AuCrZr2 (Fm-3m), lattice parameters set to Zr2MoAu values; DFT-HSE06 (remark: doubtful; without LO-TO splitting); ω_max(Γ) 162 1/cm